Calculated properties

DFT-r2SCAN predicts that strontium diazenide in C2/c has a heat of formation of -0.6 eV/atom.
DFT-r2SCAN gives ScNiZn2 in Cmcm a bare plasma frequency ωpl of 4.50 eV, a root-mean-square Fermi velocity of 4.70 ×10⁵ m/s, a ρ0λ product of 12.2 ×10⁻¹⁶ Ω m², a minimum unscreened plasma frequency of 3.08 eV, a largest principal plasma frequency of 5.07 eV and a resistivity scaling figure of merit ρλ for the best axis of 9.28 ×10⁻¹⁶ Ω m².